crystal, space group, system, functional, remark, result
amorphous Al2O3 with 7.2 OH per nm², -, "bis(cyclopentadienyl)dihydridomolybdenum adsorbed on a full inhibitor layer of (dimethylamino)trimethylsilane (bound by SiMe3(NMe2) + H* → SiC3H9* + C2H7N; 2.7 per nm²), 1.11 nm² cell", HSE06-D3(BJ)//r2SCAN+rVV10, not checked against measurements; one patch of a glass that a learned potential made; the slab has a lower form, molecular adsorption energy (negative if bound) -0.74 eV
gaseous Sn(OEt)⁻, -, "triplet, anion of: ethoxotin", r2SCAN-D4//ωB97X-D3(BJ), "the singlet is spin-contaminated, so the true gap is probably about twice this", electronic energy of the singlet relative to the triplet 0.19 eV
hydroxyl-covered MgO(111) bearing 13.1 bridge-bonded OH per nm², -, "C atom (in CH3O3S; bonded to 3 H and S) of the adsorbed product of the step OH* + MeSO3H → O3SMe* + H2O, areal coverage of 1.09 per square nanometer", r2SCAN ΔSCF on r2SCAN+rVV10 geometries, "its lab check passed, but had no case like this; the product may have lower forms", "core-level C 1s binding energy (from the vacuum level of the adsorbate-free surface, calibrated to one measured line) 289.08 eV"
"nickel-doped HfO2 in the polar Pca2_1 phase, Ni on 6.25% of cation sites with compensating V_O on 3.12% of O sites", -, "all stresses relaxed to zero, one SQS model Hf30Ni2O62, homogeneous (not domain-wall) switching with polar and spacer layers swapped", DFT-PBEsol, not checked against measurements, "energy of the reversed state relative to the start, with the dopants left in place 34.6 meV per formula unit; spontaneous polarization (half the charge switched along c) 46.0 μC/cm²"
"aqueous Si(NH2)3-NHSi(CH3)3 + H3PO4 reaction (Si–N cleavage, SiCN cluster model)", -, "3 extra explicit H2O, [etchant] = 1 M, associative pathway", ωB97M-V/SMD//B3LYP-D4, "this method missed its lab check; probably overstates the barrier, as another protonated group would leave first; ωB97M-V's Si-N barriers are far below those from measured etch rates", "Gibbs energy barrier at 25 °C (largest rise from the reactants or any minimum reached first) 44.4 kJ/mol; log10 of the Eyring rate per bond in s⁻¹ (25 °C, 1 mol/L of etchant) 5.0"
the gas-phase ion-pair formation e⁻ + ZnCl(OAc) → Zn(OAc)⁺ + Cl⁻ + e⁻, -, -, B2GP-PLYP-D3(BJ)//ωB97X-D3(BJ), not checked against measurements, thermochemical threshold energy at 0 K 8.83 eV
alpha-quartz SiO2, P3221, "As on O's site, net spin 1 μB at charge 0 and 0 μB at charge -1", DFT-r2SCAN, a lower state was found, mass-weighted displacement ΔQ between the charge states (0/-1) 1.82 amu^½ Å; largest displacement of an atom between the charge states (0/-1) 0.14 Å
"Gd replacing a host Hf atom at the head-to-tail 90° domain wall lying in the (011) plane of orthorhombic HfO2 (Pca2_1, No. 29)", -, "twin law (a,b,c) → (a,c,b), defect of charge -1 at (0, 0, 0) in the nonpolar parent-phase cell, 1 defect/74 Å² of wall", HSE06 on r2SCAN+rVV10 geometries, "not checked against measurements; the periodic cell distorts the wall's potential step; the wall slides freely from some places; uncorrected for its images' field, which can attract the wall", binding energy to the wall (positive if they attract) 0.039 eV
the gas-phase reaction SiI3OCH(CH2N(CH3)2)(CH3) → SiI3OCH(CH2NCH3)(CH3) + CH3, -, -, a collision-limit estimate on PBE0-D3(BJ) with Lindemann falloff, "not checked against measurements; a species has a lower, rearranged form", "log10 of an upper bound on the rate constant in s⁻¹ (300 °C, in 100 Pa of N2) -7.1"
Al (aluminium), Fm-3m, "P solute substituting for Al at the 60° dislocation with Burgers vector 1/2⟨110⟩, slip vector 1/2⟨110⟩ on (111), line sense along ⟨110⟩, one defect per 8.5 Å of dislocation length", r2SCAN on PBEsol geometries, this method missed its lab check, binding energy to the dislocation (positive if they attract) 0.41 eV
gas-phase reaction HfBr4 → HfBr3 + Br, -, -, RPBE//PBE0-D3(BJ), not checked against measurements, reaction enthalpy at 298 K 402.1 kJ/mol
a-InGaZnO4 cooled at a rate of 270 × 10¹² K/s, -, "O atom (bonded to 1 In and 2 Ga at 1.88 to 2.17 Å), pristine structure from quench run 5", HSE06 on r2SCAN geometries, such values missed their lab check; a learned potential made the glass, quadrupole coupling C_Q of ¹⁷O 4.94 MHz
gas-phase dissociative ionization e⁻ + ZrPhCl3 → ZrPhCl2⁺ (rearranged) + Cl + 2 e⁻, -, -, ωB97M-V//ωB97X-D3(BJ), not checked against measurements, thermochemical threshold energy at 0 K 11.77 eV
polar orthorhombic (Pca21) HfO2 with La on 3.12% of the cation sites and F on 1.56% of the anion sites, -, "stress-free, one quasi-random Hf31LaO63F cell, uniform polarization reversal through the tetragonal structure", HSE06 on r2SCAN+rVV10 geometries, the tetragonal structure is distorted, theoretical band gap (at the transition state) 6.29 eV
β-Ga2O3, C2/m, "Ag on Ga's site, on the Ga site with 6 O neighbours at a mean 2.00 Å, net spin 0 μB at charge +2 and 1 μB at charge +1", DD-r2SCAN, a lower electronic state was found; such values missed their lab check, vertical emission energy if radiative (electron capture at charge +2) 3.68 eV
β-Si3N4(0001) with 6.0 NH2 and 6.0 NH per nm², -, "C atom (in C7H14HfN3; bonded to H, 2 C and Hf; one of 5 alike) of the adsorbed product of the step N-Hf(C5H5)(NMe2)2* + N2H4 → N-Hf(C5H5)(NMe2)(NHNH2)* + HNMe2 (earlier: HfCp(NMe2)3 binds at N-H and loses NMe2 as HNMe2), coverage 0.67 per nm²", r2SCAN ΔSCF on r2SCAN+rVV10 geometries, not checked against measurements; the product may have lower forms, "core-level C 1s binding-energy shift (relative to C bonded to H, 2 C and Hf in gaseous HfCp(NMe2)3) -0.87 eV; initial-state part of the C 1s shift (relative to C bonded to H, 2 C and Hf in gaseous HfCp(NMe2)3) -0.14 eV; final-state (screening) part of the C 1s shift (relative to C bonded to H, 2 C and Hf in gaseous HfCp(NMe2)3) -0.73 eV"
c-elemental silicon, -, "As(Si)–As(Si) center, ground-state structure at each charge state q", DFT-HSE06, -, "relaxation volume (charge 0) 5.5 Å³; slope of the formation energy with tensile biaxial strain in the (001) plane (charge 0) -42 meV/%; slope of the formation energy with tensile strain under uniaxial stress along [110] (charge 0, minimum over orientations) -50 meV/%; slope of the formation energy with tensile strain under uniaxial stress along [110] (charge 0, maximum over orientations) 11 meV/%"
the reaction Al(CH3CH(CH2)CH3)2Cl* → Al(CH3CH(CH2)CH3)2* + Cl* on Al/Ni-terminated NiAl(110), -, -, rev-vdW-DF2, this method missed its lab check; the saddle has no imaginary mode on a rigid slab, activation barrier from the adsorbed reactant 0.28 eV; energy of the transition state relative to the gas-phase reactant -1.26 eV
bare Rh(111), -, "reaction MoCl5 → MoCl4* + Cl* (dissociative adsorption), 0.99 nm² cell", r2SCAN+rVV10, not checked against measurements; r2SCAN+rVV10's magnetism here may be an artefact, "adsorption energy before reaction (negative if bound) -5.09 eV; reaction energy (from the separated reactants to the product) -5.28 eV; reaction energy (from the separated reactants to the product, at the best site found) -5.44 eV"
hexagonal GaN (P63mc) with Mg substituting for 6.25% of the Ga atoms (2.7×10²¹ cm⁻³), -, "neutral dopants on a regular lattice, r2SCAN cell of the dopant-free crystal, SOC off", LAK on r2SCAN geometries, not checked against measurements, shift on doping of the lowest level into which the valence band edge splits (minority spin) -0.272 eV; spectral weight of the lowest level into which the valence band edge splits (minority spin) 15 %; shift on doping of the second-lowest level into which the valence band edge splits (minority spin) 0.162 eV; spectral weight of the second-lowest level into which the valence band edge splits (minority spin) 82 %
amorphous In-Ga-Zn oxide (In:Ga:Zn = 1:1:2), -, "O atom (bonded to 1 In, 1 Ga and 1 Zn at 1.83 to 2.11 Å), defect-free, quenched sample 2", DFT-r2SCAN, such values missed their lab check; a learned potential made the glass, quadrupole coupling C_Q of ¹⁷O 5.86 MHz; field-gradient asymmetry η 0.35
C-doped polar orthorhombic Hf0.5Zr0.5O2 (Pca2₁) with C on 3.12% of cation sites, -, "unstressed, disorder represented by a single Zr16Hf15CO64 quasirandom cell", r2SCAN+rVV10, -, effective coordination number of O 3.3; mean bond length of O 2.094 Å
"threefold-coordinated Si atom with one dangling bond and three Si neighbours, near the interface between SiO2 and Si(001) (model no. 3)", -, 0.9 Å from interface 2 on the Si side, TASK, one site in one model; the same calculation in HSE06 failed its lab check, transition level above valence band of Si (0/-1) 0.77 eV
BN, F-43m, "Cu on B's site, charge -2, atom: B with 4 N at 1.48 to 1.59 Å, 2.6 Å from the defect", PBEsol ΔSCF on r2SCAN geometries, "such values missed their lab check, which had only other elements", core-level B 1s binding-energy shift (relative to the perfect crystal) -1.50 eV
OH-terminated amorphous HfO2 (6.7 OH nm⁻²), -, "reaction Ru(tmm)(CO)3 → Ru(tmm)(CO)2* + CO (Ru(tmm)(CO)3 = tricarbonyl(trimethylenemethane)ruthenium) at a full inhibitor layer of acetic acid (bound by AcOH + OH* → C2H3O2* + H2O; 6.7 per nm²), less one molecule per cell,, A = 1.19 nm², P = 10 Pa", transition-state theory on rev-vdW-DF2//r2SCAN+rVV10, "not checked against measurements; a surface atom is drawn up, over an unknown barrier; from a constrained structure, not a true saddle; one patch of a glass that a learned potential made; with estimated vibrations", log10 of the rate constant of the reaction from the adsorbed state in s⁻¹ (250 °C) -32.1
clean (110) facet of W, -, "full inhibitor layer of (dimethylamino)trimethylsilane (bound by SiMe3(NMe2) → SiC5H14N* + ½ H2), grafting density 2.0 molecules/nm², 1.48 nm² simulation cell", r2SCAN+rVV10, -, diameter of the widest opening once the most weakly held molecule is removed 7.0 Å; fraction of the surface covered by the molecules' van der Waals spheres 0.84; diameter of the widest opening 1.4 Å; mean height of the molecules' top atoms above the surface 5.4 Å
bixbyite In2O3, Ia-3, "P on O's site, charge +5, P relaxed off the site, like an interstitial beside a vacancy", DFT-r2SCAN, "rough, as an atom is too loosely held to be harmonic", on-site force constant of P (softest direction) 36.4 eV/Å²; on-site force constant of P (intermediate direction) 38.2 eV/Å²; on-site force constant of P (stiffest direction) 41.2 eV/Å²
amorphous oxide with a metal composition of In:Ga:Zn = 10:1:1, -, "O atom (neighbours In at 2.06 Å (which has 5 O), In at 2.09 Å (6 O), In at 2.10 Å (5 O)), no defects, quench #1, broadening = 1 eV, energy calibrated to expt. ZnO peak", r2SCAN with half a core hole, not checked against measurements; a learned potential made the glass, peak cross-section of the O K-edge absorption (1st of 4 peaks) 1.05 Mb; peak cross-section of the O K-edge absorption (2nd of 4 peaks) 0.82 Mb; peak cross-section of the O K-edge absorption (3rd of 4 peaks) 0.83 Mb; peak cross-section of the O K-edge absorption (4th of 4 peaks) 0.46 Mb
2×2 Ga adatom structure of clean GaN(000-1), -, "reaction Al(CH3)3(g) → Al(CH3)2* + CH3* (dissociative adsorption; Al(CH3)2 goes to the N rest atom and CH3 to the Ga adatom) at an adatom and the nearest rest atom (bare Ga and bare N), lateral cell area of 1.05 nm²", r2SCAN+rVV10, not checked against measurements, adsorption energy before reaction (negative if bound) -2.87 eV; reaction energy (from the separated reactants to the product) -3.87 eV
ligand substitution in aqueous medium ([MoO2(C6H5O2)(OH)(H2O)] + C6H6O2 ⇄ [MoO2(C6H5O2)2] + 2 H2O), -, "ligand, in any protonation state: catecholate", ωB97M-V/SMD//B3LYP-D4 with 12 explicit outer waters, "not checked against measurements, and ωB97M-V/SMD's mean absolute error on binding constants is 1.8 log units", log10 of the equilibrium constant at 25 °C -0.8; standard Gibbs energy of reaction at 25 °C 4.4 kJ/mol
NO⁻ formation from Fe(NO)2 by gas-phase DEA with loss of neutral Fe(NO), -, -, CCSD(T)//ωB97X-D3(BJ), not checked against measurements; a ground state's spin is unsure, thermochemical threshold energy at 0 K 2.23 eV
pair of neutral Xe and Re atoms in vacuum, -, lowest-energy spin-unrestricted solution found, scalar-relativistic LDA, unlike r2SCAN's, net number of unpaired spins (0.7 Å apart) 1; net number of unpaired spins (1.3 Å apart) 1; net number of unpaired spins (1.4 Å apart) 1; net number of unpaired spins (2.2 Å apart) 3